Simulation summary

formula  symmetry  system  theory  remark  highest zone-center phonon frequency [cm⁻¹]  observed
Sn₂KRbO₃  R3̄m, no. 166  -0.5% biaxial strain parallel to (0001)  DFT (PBEsol)  without LO-TO splitting  687  -
calcium hafnium sulfide  P3m1, no. 156  in the SrHfS₃ lattice  PET-MAD-S 1.6 (machine-learned potential)  without LO-TO splitting  320  -
NiAs-type platinum monobismuthide  -  -  DFT (PBE)  without LO-TO splitting  158  -
RuNiGe4  R-3m  -  PET-OMat-S (machine-learned potential)  without LO-TO splitting  197  -
Cr3Si  Pm-3n  -  r2SCAN meta-GGA  without LO-TO splitting  430  -
CuAu-ordered In₀.₅Ga₀.₅Sb  -  uniaxial [100] strain of +2.4%  DFT (PBE)  without LO-TO splitting  195  -
ordered AlAs₀.₂₅Sb₀.₇₅  I4̄2m, no. 121  biaxially strained by +2.4% in the (001) plane, cell otherwise fixed  DFT (PBEsol)  without LO-TO splitting  328  -
PbSi₂C₃  P3m1, no. 156  -  DFT (PBEsol)  without LO-TO splitting  866  -
NiCoRu₂  P2/m, no. 10  -  PET-OMat-S (machine-learned potential)  without LO-TO splitting  269  -
Ge2SnTiO6  P4mm  -  MACE-MPA-0 (machine-learned potential)  without LO-TO splitting  865  -
diamond (carbon)  -  +1% biaxial strain parallel to (111)  PET-OMat-S (machine-learned potential)  without LO-TO splitting  1246  unstrained C (diamond, Fd-3m): highest zone-centre phonon 1332 cm⁻¹ (single crystal, T2g, Raman)
SnHgSeTe  Pm  -  DFT-LDA  without LO-TO splitting  123  -
Hg₂Th  P6₃/mmc, no. 194  -2.4% biaxial strain parallel to (101̄0)  r2SCAN meta-GGA  without LO-TO splitting  135  -
Nb₂CSn MAX phase  -  -  r2SCAN meta-GGA  without LO-TO splitting  622  -
ordered Ta₀.₅Nb₀.₅P  Imm2, no. 44  -  r2SCAN meta-GGA  without LO-TO splitting  400  -
ordered Cs₀.₅Na₀.₅PbCl₃  P4/mmm, no. 123  -  DFT (PBE)  doubtful; without LO-TO splitting  317  -